Calculated properties

FrRbAt₂ in R-3m, No. 166
functional: HSE06
calculated energy gap: 3.83 eV

PdPtS₂ in Pmna, No. 53
functional: r2SCAN
bulk-to-shear modulus ratio: 4.41
longitudinal elastic wave velocity (vl): 4.50 km/s
speed of sound (transverse waves): 1.88 km/s
mean sound velocity vm: 2.12 km/s
Debye temperature TD: 238 K
minimum lattice contribution to the thermal conductivity: 0.65 W/mK

Fe₁₇Ni₁₂ in I-43m, No. 217
functional: r2SCAN
Fe 3d contribution to N(EF) in states per eV per Fe atom: 0.63
Ni 3d contribution to N(EF) in states per eV per Ni atom: 0.57

FrRbTl2Cl8 in I-4
functional: r2SCAN+rVV10
average partial charge on francium by Bader partitioning: 0.89 e
average partial charge on rubidium by Bader partitioning: 0.88 e
average partial charge on thallium by Bader partitioning: 1.36 e
average partial charge on chlorine by Bader partitioning: -0.56 e

Co₂Rh₇ in P-31m, No. 162
functional: r2SCAN
average partial charge on cobalt by Bader partitioning: 0.42 e
average partial charge on rhodium by Bader partitioning: -0.12 e

Li₃PaU₃S₈ in R-3m, No. 166
functional: r2SCAN
Fermi-level DOS including spin-orbit effects: 0.32 per eV per atom

YSc2SnC in P4/mmm
functional: r2SCAN
plasma frequency: 2.96 eV
√⟨v_F²⟩: 3.68 ×10⁵ m/s
λ × ρ0: 21.1 ×10⁻¹⁶ Ω m²
lowest free-carrier plasma energy: 2.94 eV
highest plasma frequency ωp in any direction: 2.97 eV
ρ × λ (best axis): 20.6 ×10⁻¹⁶ Ω m²

Y₃PdPt₂ in Cmmm, No. 65
functional: r2SCAN
electronic DOS at the Fermi energy: 0.53 per eV per atom

Tl₄MgCl₆ in R-3c, No. 167
functional: r2SCAN+rVV10
minimum Mg–Cl interatomic distance: 2.53 Å
minimum Tl–Cl interatomic distance: 3.13 Å

KEuGeS₄ in P2₁, No. 4
functional: r2SCAN+rVV10
second-order elastic constant C44: 9.8 GPa
second-order elastic constant C55: 14.2 GPa
second-order elastic constant C66: 15.7 GPa
second-order elastic constant C15: -8.5 GPa
second-order elastic constant C25: -2.2 GPa
second-order elastic constant C35: 1.3 GPa

NdMnGeH in P4/nmm, No. 129
functional: r2SCAN
absorption cross section per particle volume (C_abs/V) for a small sphere immersed in water, 400 to 700 nm: 14 μm²/μm³
absorption cross section per particle volume (C_abs/V) for a small sphere immersed in water, 700 to 1350 nm: 3.6 μm²/μm³

Ba₂NdBiO₆ in C2/m, No. 12
functional: r2SCAN
second-order elastic constant C44: 43.8 GPa
second-order elastic constant C55: 67.9 GPa
second-order elastic constant C66: 35.3 GPa
second-order elastic constant C15: 8.0 GPa
second-order elastic constant C25: -15.3 GPa
second-order elastic constant C35: -11.1 GPa